Simulation summary

## intermetallic MgPtCuIn (F-43m, #216)
DFT (PBEsol) results
min. optical phonon freq. at Γ (imag. as negative): 87.70 cm^-1

## PbCdSn2Te4 (lead cadmium tin telluride) (P2/m, #10), neutral point defect Vac_Cd, supercell size: 32 atoms, reference: pure elements
DFT (PBEsol) results
remark: doubtful
formation energy: 0.97 eV

## Ti3Ag3S8 (titanium silver sulfide) (R-3m, #166), point defect Sn_Ti, 1 out of 6
HSE06 hybrid DFT results
ΔE_sub: 3.03 eV

## IrZnIn2 (P63/mmc), neutral Ne interstitial, 32-atom cell
AM05 results
near-Fermi-level density of states (DOS, window half-width ≈ 0.4 eV): 0.238 states/eV per atom

## Hf2ZrSn2Se10 (hafnium zirconium tin selenide) (P-1, #2), neutral point defect Vac_Se (next to 1 Sn and 2 Zr), supercell of 30 atoms
rVV10 results
near-Fermi-level density of states (DOS, window half-width ≈ 0.4 eV): 0.217 states/eV per atom

## InGa5AlAs7 (indium gallium aluminum arsenide) (R3m, #160), neutral point defect F_i, supercell of 42 atoms
HSE06 hybrid DFT results
computed maximum bandgap in the neighbourhood of the Fermi energy: 1.086 eV
computed energy separation between the highest filled and lowest empty states: 0.000 eV

## W2IrRh (P4/mmm), (110) surface, 5.8 Å film
DFT (PBEsol) results
work function: 4.77 eV

## intermetallic Ti5V7 (P-3m1, #164)
PET-OMat-S (machine-learned potential) results
min. optical phonon freq. at Γ (imag. as negative): 43.74 cm^-1

## HfSiC2 (P63mc, #186), point defect B_Si (site 2 of 2), 1 out of 12
DFT (PBEsol) results
remark: doubtful: this method may have relaxed the cell to another structure than the given one
net spin magnetisation per cell: 0.924 μ_B
largest atomic spin magnetic moment: 0.106 μ_B

## intermetallic Mg3Pd4Al2 (P-3m1, #164), point defect Ag_Pd (8-fold site), 1 out of 16
HSE06 hybrid DFT results
ΔE_sub: 1.66 eV

## YGeBi(001) (Cmcm, #63), 6.2 Å thick
r2SCAN+rVV10+SOC results
work function: 4.06 eV

## 1T-VS2 (P-3m1)
r2SCAN+D3(BJ) results
near-Fermi-level density of states (DOS, window half-width ≈ 0.4 eV): 0.576 states/eV per atom
spin polarisation near the Fermi level: 68.04 %
largest atomic spin magnetic moment: 1.123 μ_B

## In2GeSTe2 (P3m1, #156)
TASK results
near-Fermi-level density of states (DOS, window half-width ≈ 0.4 eV): 0.217 states/eV per atom

## La2FeMoCu2Al10 (C2, #5)
WC results
computed VBM–CBM gap: 0.00 eV

## ZnTiN2 (Pna21), V substituting for Ti, 1 in 8
DFT (PBEsol) results
computed maximum bandgap in the neighbourhood of the Fermi energy: 2.062 eV
computed energy separation between the highest filled and lowest empty states: 0.000 eV

## Fr2NaAsBr6 (Fm-3m, #225), point defect Ti_As, 1 out of 4
rev-vdW-DF2 results
net spin magnetisation per cell: 0.999 μ_B
largest atomic spin magnetic moment: 0.890 μ_B